Within r2SCAN meta-GGA, a (111)-oriented Ca3InN3 surface (space group Cmcm, No. 63) (top layer Ca, then CaN) is found to have a displacement of surface calcium atoms away from the middle of the slab of -0.26 Å. a (01-11)-oriented K2IrF6 surface (space group P-3m1, No. 164) (top layer 2 F, then F, from the bulk band edges) was studied in r2SCAN meta-GGA, where its ionization energy equals 6.5 eV. Oxygen-site fluorine complexed with tin-site gallium in α-SnO (space group P4/nmm, No. 129) was studied in HSE06 hybrid DFT, where its (2+/0) level relative to the valence band maximum equals 0.21 eV and its (2+/0) level's depth below the conduction band minimum equals 0.40 eV. Within HSE06 hybrid DFT, B on C's site next to interstitial H in 3C-SiC (space group F-43m) is found to have a net magnetic moment of the defect with charge +1 of 1 μ_B and a net magnetic moment of the defect with charge 0 of 0 μ_B.